Calculated properties

Formula, Functional, Remark, Segregation energy referenced to the solute's lowest-energy site in bulk Mo (negative values favor segregation) [eV]
Cl diffusion along the Σ11 (113)[1-10] symmetric tilt grain boundary in bcc Mo, r²SCAN, this method missed its lab check, -2.59